Computed values

C16H6Cl2N4 (space group No. 14), at 2 GPa
functional: HSE06+D3(BJ)
calculated VBM–CBM gap: 2.07 eV

Ga3In4As4Sb3 (space group No. 160), -2% biaxial strain in the (0001) plane
functional: SOGGA11
calculated VBM–CBM gap: 0.00 eV